{"formula": "GaN", "case": "defect pair of O at the N position and a N vacancy, overall spin moment 1 μB when the defect charge is +1, 0 μB when it is 0", "xc": "HISS", "configuration coordinate displacement ΔQ for the +1/0 transition [amu^½ Å]": 2.98, "maximum atomic displacement between charge states +1 and 0 [Å]": 0.16}
{"formula": "diamond (C)", "case": "Mg-vacancy complex, overall spin moment 1 μB when the defect charge is +1, 0 μB when it is 0", "xc": "HISS", "remark": "the spin is unsure; may be a broken-symmetry spin state", "configuration coordinate displacement ΔQ for the +1/0 transition [amu^½ Å]": 0.38, "maximum atomic displacement between charge states +1 and 0 [Å]": 0.05}
{"formula": "zircon-type ZrSiO4", "case": "N at the O position, spin magnetic moments of 0 and 1 μB in charge states +5 and +4, respectively, metastable in charge state +4", "xc": "HSE06 hybrid DFT", "remark": "it has rearranged away from the named sites; the same atoms are lower as another defect; an unsure charge correction", "configuration coordinate displacement ΔQ for the +5/+4 transition [amu^½ Å]": 9.57, "maximum atomic displacement between charge states +5 and +4 [Å]": 1.31}
{"formula": "a Ge vacancy near the interface of GeO2 on Ge(001)", "case": "0.1 Å into the amorphous GeO2 from interface 2, at a site bonded to 1 Ge + 3 O", "xc": "HSE06 hybrid DFT", "remark": "one site in one model; one charge is only metastable; the defect moves or rebonds away from this site; includes a wider rearrangement of the stack; this method missed its lab check; includes rebonding", "configuration coordinate displacement ΔQ for the 0/-2 transition [amu^½ Å]": 34.7}
{"formula": "α-Al2O3", "sg": "R-3c", "case": "Na on Al's site, net spin 3 μB at charge +1 and 2 μB at charge 0", "xc": "HISS", "remark": "the spin is unsure", "configuration coordinate displacement ΔQ for the +1/0 transition [amu^½ Å]": 1.54, "maximum atomic displacement between charge states +1 and 0 [Å]": 0.14}
{"formula": "bixbyite Y2O3", "case": "Ca at the Y position, on Y bonded to 6 O at 2.28 Å on average, magnetization 1 μB per cell at charge 0 and 0 μB per cell at charge -1", "xc": "HSE06 hybrid DFT", "remark": "the same atoms are lower as another defect", "configuration coordinate displacement ΔQ for the 0/-1 transition [amu^½ Å]": 2.66, "maximum atomic displacement between charge states 0 and -1 [Å]": 0.15}
{"formula": "O interstitial defect in the vicinity of the monoclinic HfO2(001)/a-SiO2 interface", "case": "inside the monoclinic HfO2 layer, 0.1 Å away from interface 1, 1-fold coordinated by O at charge +2 and 2-fold by Si at charge -2", "xc": "HSE06 hybrid DFT", "remark": "one site in one model; includes a wider rearrangement of the stack; the defect moves or rebonds away from this site; not converged with the cell's size; its depth differs with its charge; this method missed its lab check; includes rebonding", "configuration coordinate displacement ΔQ for the +2/-1 transition [amu^½ Å]": 28.2}
{"formula": "zinc-blende SiGe", "case": "defect pair of a Ge vacancy and interstitial H, atomically ordered alloy, net magnetization 0 μB/cell (q = -1), 1 μB/cell (q = -2)", "xc": "HISS", "remark": "the same atoms are lower as another defect; the spin is unsure", "configuration coordinate displacement ΔQ for the -1/-2 transition [amu^½ Å]": 5.00, "maximum atomic displacement between charge states -1 and -2 [Å]": 0.47}
{"formula": "interstitial hydrogen near the interface between amorphous Al2O3 and bixbyite In2O3(001)", "case": "2.6 Å inside c-In2O3 (bixbyite) from interface #2, 1 O neighbours at charge +1, 1 In neighbours at charge -1", "xc": "HSE06 hybrid DFT", "remark": "one site in one model; one charge is only metastable; this method missed its lab check; includes rebonding", "configuration coordinate displacement ΔQ for the +1/-1 transition [amu^½ Å]": 11.0}
{"formula": "rhombohedral LaAlO3", "sg": "R-3c, No. 167", "case": "vanadium at the Al position, overall spin moment 2 μB when the defect charge is 0, 3 μB when it is -1", "xc": "r2SCAN meta-GGA", "configuration coordinate displacement ΔQ for the 0/-1 transition [amu^½ Å]": 1.95, "maximum atomic displacement between charge states 0 and -1 [Å]": 0.08}
{"formula": "Si", "case": "defect pair of substitutional In and substitutional S, overall spin moment 0 μB when the defect charge is +1, 1 μB when it is 0", "xc": "DD-r2SCAN", "configuration coordinate displacement ΔQ for the +1/0 transition [amu^½ Å]": 1.18, "maximum atomic displacement between charge states +1 and 0 [Å]": 0.08}
{"formula": "ZnSe", "case": "As at the Se position, overall spin moment 1 μB when the defect charge is 0, 0 μB when it is -1", "xc": "r2SCAN meta-GGA", "configuration coordinate displacement ΔQ for the 0/-1 transition [amu^½ Å]": 2.25, "maximum atomic displacement between charge states 0 and -1 [Å]": 0.11}
{"formula": "monoclinic HfO2", "case": "defect pair of Nb at the Hf position and interstitial H, overall spin moment 0 μB when the defect charge is 0, 1 μB when it is -1", "xc": "HISS", "configuration coordinate displacement ΔQ for the 0/-1 transition [amu^½ Å]": 1.65, "maximum atomic displacement between charge states 0 and -1 [Å]": 0.16}
{"formula": "α-quartz GeO2", "sg": "P3121", "case": "B on Ge's site, net spin 2 μB at charge +1 and 1 μB at charge 0, in a metastable form at charge 0", "xc": "HSE06 hybrid DFT", "remark": "the same atoms are lower as another defect", "configuration coordinate displacement ΔQ for the +1/0 transition [amu^½ Å]": 3.31, "maximum atomic displacement between charge states +1 and 0 [Å]": 0.36}
{"formula": "GaP", "case": "Ag at the Ga position, overall spin moment 3 μB when the defect charge is +1, 2 μB when it is 0", "xc": "DD-r2SCAN", "remark": "the spin is unsure", "configuration coordinate displacement ΔQ for the +1/0 transition [amu^½ Å]": 1.89, "maximum atomic displacement between charge states +1 and 0 [Å]": 0.07}
{"formula": "monoclinic ZrO2", "sg": "P2_1/c, No. 14", "case": "Tc at the Zr position, overall spin moment 0 μB when the defect charge is +3, 1 μB when it is +2", "xc": "DD-r2SCAN", "configuration coordinate displacement ΔQ for the +3/+2 transition [amu^½ Å]": 1.93, "maximum atomic displacement between charge states +3 and +2 [Å]": 0.16}
{"formula": "InGaZnO4", "sg": "P2/m", "case": "Ga on Zn's site next to a vacancy of Zn, with its cations ordered, net spin 1 μB at charge 0 and 0 μB at charge -1", "xc": "HISS", "remark": "one charge is never the lowest (negative U)", "configuration coordinate displacement ΔQ for the 0/-1 transition [amu^½ Å]": 2.86, "maximum atomic displacement between charge states 0 and -1 [Å]": 0.12}
{"formula": "AlN", "case": "Cr at the Al position, overall spin moment 1 μB when the defect charge is +2, 2 μB when it is +1", "xc": "HISS", "configuration coordinate displacement ΔQ for the +2/+1 transition [amu^½ Å]": 0.85, "maximum atomic displacement between charge states +2 and +1 [Å]": 0.08}
{"formula": "extra germanium atom in an interstitial position near the boundary between HfO2/SiO2 and the (001) face of Si0.75Ge0.25 strained to match silicon", "case": "7.0 Å into the Si0.75Ge0.25 from interface 4, the lower (001) face of Si0.75Ge0.25 against SiO2, bonded to 2 Ge + 4 Si at charge +2, bonded to 3 Si at charge -2", "xc": "HSE06 hybrid DFT", "remark": "one site in one model; a metastable level; this method missed its lab check; includes rebonding", "configuration coordinate displacement ΔQ for the +2/+1 transition [amu^½ Å]": 36.1}
{"formula": "Ga replacing Hf near the interface of an amorphous HfO2 layer on amorphous InGaZn4O7", "case": "7-coordinated site (all O) in amorphous HfO2, 0.4 Å away from interface 2", "xc": "HSE06 hybrid DFT", "remark": "one site in one model; involves a charge at which the stack's own anions bond to each other; this method missed its lab check; includes rebonding", "configuration coordinate displacement ΔQ for the +1/-1 transition [amu^½ Å]": 16.9}
{"formula": "tetragonal SrTiO3", "sg": "I4/mcm", "case": "Ni on Ti's site, net spin 1 μB at charge -1 and 2 μB at charge -2", "xc": "DD-r2SCAN", "remark": "one charge is never the lowest (negative U); depends on the cell's size; may include a distortion of the host itself", "configuration coordinate displacement ΔQ for the -1/-2 transition [amu^½ Å]": 2.34, "maximum atomic displacement between charge states -1 and -2 [Å]": 0.17}
{"formula": "2H-WSe2", "case": "Cl at the Se position, overall spin moment 0 μB when the defect charge is +1, 1 μB when it is 0", "xc": "DD-r2SCAN", "configuration coordinate displacement ΔQ for the +1/0 transition [amu^½ Å]": 2.57, "maximum atomic displacement between charge states +1 and 0 [Å]": 0.24}
{"formula": "interstitial O near the a-Al2O3/a-InGa3Zn2O8 interface", "case": "located 0.8 Å inside the amorphous InGa3Zn2O8 layer from interface 1, coordinated by 1 O + 1 Zn at charge +1 and by 1 Al + 1 Ga + 1 Zn at charge -2", "xc": "HSE06 hybrid DFT", "remark": "one site in one model; the glass itself may hold the carrier; includes a wider rearrangement of the stack; the defect moves or rebonds away from this site; not converged with the cell's size; its depth differs with its charge; this method missed its lab check; includes rebonding", "configuration coordinate displacement ΔQ for the 0/-2 transition [amu^½ Å]": 14.2}
{"formula": "bixbyite In2O3", "case": "Hg at the In position, on In bonded to 6 O at 2.19 Å on average, magnetization 0 μB per cell at charge +1 and 1 μB per cell at charge 0", "xc": "DD-r2SCAN", "configuration coordinate displacement ΔQ for the +1/0 transition [amu^½ Å]": 2.12, "maximum atomic displacement between charge states +1 and 0 [Å]": 0.18}
{"formula": "HfZrO4", "sg": "Pc", "case": "vacancy of O next to interstitial H, on the O site with 2 Hf + 1 Zr neighbours at a mean 2.11 Å, net spin 1 μB at charge +2 and 0 μB at charge +1, in a metastable form at charge +1", "xc": "HSE06 hybrid DFT", "remark": "one charge is never the lowest (negative U); the pair isn't bound at some charges", "configuration coordinate displacement ΔQ for the +2/+1 transition [amu^½ Å]": 2.92, "maximum atomic displacement between charge states +2 and +1 [Å]": 0.13}
{"formula": "O vacancy near the interface of SiO2 on relaxed Si0.25Ge0.75(001)", "case": "2-coordinated site (all Si) in amorphous SiO2, 4.0 Å away from interface 1", "xc": "HSE06 hybrid DFT", "remark": "one site in one model; one charge is only metastable; not converged with the cell's size; this method missed its lab check; includes rebonding", "configuration coordinate displacement ΔQ for the +2/0 transition [amu^½ Å]": 14.7}
{"formula": "N_i near the SiO2/Si(001) interface in model 2", "case": "1.3 Å on the Si side of interface 1, coordinated by 3 Si at charge +1 and by 3 Si at charge -1", "xc": "HSE06 hybrid DFT", "remark": "one site in one model; includes a wider rearrangement of the stack; the defect moves or rebonds away from this site; this method missed its lab check; includes rebonding", "configuration coordinate displacement ΔQ for the +1/-1 transition [amu^½ Å]": 18.2}
{"formula": "Si2N2O", "sg": "Cmc21", "case": "C on N's site, net spin 1 μB at charge 0 and 0 μB at charge -1", "xc": "DD-r2SCAN", "configuration coordinate displacement ΔQ for the 0/-1 transition [amu^½ Å]": 1.15, "maximum atomic displacement between charge states 0 and -1 [Å]": 0.11}
{"formula": "4H-SiC", "sg": "P63mc", "case": "Cl on C's site next to a vacancy of Si, on the hexagonal site of C and the quasi-cubic site of Si, net spin 2 μB at charge +1 and 1 μB at charge 0", "xc": "HISS", "remark": "the spin is unsure", "configuration coordinate displacement ΔQ for the +1/0 transition [amu^½ Å]": 0.85, "maximum atomic displacement between charge states +1 and 0 [Å]": 0.08}
{"formula": "interstitial hydrogen close to the interface of a-HfO2 on 1L WS2", "case": "monolayer WS2, 0.4 Å from interface 1, O CN = 1 at q = +1, Hf CN = 1 at q = -1", "xc": "HSE06+D3(BJ)", "remark": "one site in one model; one charge is only metastable; its depth differs with its charge; this method missed its lab check; includes rebonding", "configuration coordinate displacement ΔQ for the +1/-1 transition [amu^½ Å]": 11.3}
{"formula": "missing As atom near the Al2O3/In0.5Ga0.5As(001) interface, As-terminated on the In0.5Ga0.5As side", "case": "depth 9.7 Å into In0.5Ga0.5As from interface 1 (top As-terminated In0.5Ga0.5As(001)/Al2O3 interface), bonded to 2 Ga and 2 In", "xc": "HSE06 hybrid DFT", "remark": "one site in one model; one charge is only metastable; not converged with the cell's size; this method missed its lab check; includes rebonding", "configuration coordinate displacement ΔQ for the +1/-1 transition [amu^½ Å]": 11.9}
{"formula": "hexagonal La2O3", "sg": "P-3m1", "case": "N on O's site, net spin 0 μB at charge +5 and 1 μB at charge +4", "xc": "HISS", "remark": "an unsure charge correction", "configuration coordinate displacement ΔQ for the +5/+4 transition [amu^½ Å]": 3.69, "maximum atomic displacement between charge states +5 and +4 [Å]": 0.18}